Computed values

At the PET-OMat-S (machine-learned potential) level, InGa4PN3Sb (space group Cm) shows a shear modulus (Hill average) of 51.79 GPa, a Young's modulus (Hill average) of 131.0 GPa, a highest zone-centre vibration of the computed cell of 551.3 cm⁻¹, an energy of mixing from InGa4P4Sb and InGa4N4Sb in the Cm structure of 63.11 meV/atom, a Poisson's ratio (Hill average) of 0.265 and a longitudinal speed of sound in a polycrystal of 5.308 km/s.